First-principles data

InOF [Fddd] was studied in DFT-r2SCAN, where its net magnetic moment μ equals 0.0 μB/atom.
HoPdIn [P-62m] was studied in DFT-r2SCAN (remark: 4f moments left out), where its net magnetic moment μ equals 0.0 μB/atom.
Within r²SCAN+rVV10, Hg2InTaO6 [R-3] is found to have a net magnetic moment μ of 0.0 μB/atom.
Within r²SCAN+rVV10, LaZn3P3 [Pnma] is found to have a net magnetic moment μ of 0.0 μB/atom.
BaMg2Bi2 [P-3m1] was studied in r²SCAN+rVV10, where its net magnetic moment μ equals 0.0 μB/atom.
Within DFT-r2SCAN, NaCaPd2P2 [Pmc2_1] is found to have a net magnetic moment μ of 0.0 μB/atom.
Within DFT-r2SCAN, NiCuZn [C2/m] is found to have a net magnetic moment μ of 0.0 μB/atom.
Ti3Cu2Ge3 [P6_3/mcm] was studied in DFT-r2SCAN, where its net magnetic moment μ equals 0.0 μB/atom.